Ga1 In1 O4 Zn1 [P2/m, #10], nitrogen–nitrogen complex (N_O–N_O), Ga and Zn ordered in rows, charge +1, Ci but nearly C2h symmetry, local vibrational mode: the 2nd highest of 3 found about its light atoms
functional: HSE06 at r2SCAN's lattice
remark: its lab check passed, but had no case like this; the defect has a further local mode, which wasn't calculated
harmonic vibrational wavenumber: 780 cm^-1

amorphous SiO2 with 4.1 OH groups/nm², surface Si atom (bonded to 3 O, and to F of the adsorbate; 1.7 Å below the adsorbate-free surface's top heavy atom) beside reacted F2 (split into F (on Si) and FHO (with OH from the slab, with no bond to the surface)), coverage 0.69 per nm²
functional: r2SCAN ΔSCF on r2SCAN+rVV10 geometries
remark: its lab check passed, but had no case like this; one small patch, and a learned potential made the glass; the surface is metastable, as it has a lower form; other products may be lower
Si 2p3/2 core-level binding energy (CLBE, from the surface's pre-adsorption vacuum level, aligned to one measured peak): 109.14 eV
XPS chemical shift of Si 2p3/2 from the substrate component: 0.28 eV
initial-state term of ΔE_B(Si 2p3/2) relative to the substrate line: -0.03 eV
screening component of the substrate-referenced silicon 2p3/2 binding-energy shift: 0.31 eV